Pca2_1 HfO2 (111) slab in vacuum (6 cation layers), polar axis c, with 1 × (OH⁻ added on the positive face and H⁺ added on the negative face), doped with 2 N for O and 1 O vacancy per 45 Å² cell, dopants in the outermost cation layer at the polarization's negative face by LDA on r2SCAN+rVV10 geometries (remark: not checked against measurements; includes a lasting rearrangement of the host; sensitive to the arrangement of H) → change in vacuum-level offset upon doping (positive-polarization face minus negative-polarization face) -0.29 eV